Simulation summary

Experiment gives Co0.25Ni0.75 (alloy, fcc, Fm-3m) a saturation moment per atom of 0.876 μB (298 K).
Q: What does HSE06 give for CoNi3 (space group I4/mmm) (remark: doubtful: it relaxed to a cell whose proportions differ from the given one's by over 8%)?
A: The net spin moment is 1.17 μB per atom.

Task: estimate the HSE06 result for LaCoSb2 (space group P4/nmm).
Answer: net spin moment 0.52 μB per atom

Q: What does MS1 give for MnFe2Si3 (space group Cmmm) (in the MnFe2Ge3 lattice)?
A: The net spin moment is 0.86 μB per atom.

Task: estimate the r2SCAN result for GdBr2I (space group Cmcm).
Answer: net spin moment 1.75 μB per atom

Task: estimate the PBEsol result for MnGa4 (space group Im-3m) (at 2 GPa).
Answer: net spin moment 0.00 μB per atom

Task: estimate the LDA result for Zr8Fe3Ge (space group P422).
Answer: net spin moment 0.12 μB per atom

Task: estimate the r2SCAN result for VMnFeSn (space group F-43m) (in the TaMnFeSn lattice) (remark: doubtful).
Answer: net spin moment 1.02 μB per atom

Q: What does LDA give for Ti4Co3Cu (space group Pmmm) ([100]–[010] shear strain: +4.5%)?
A: The net spin moment is 0.00 μB per atom.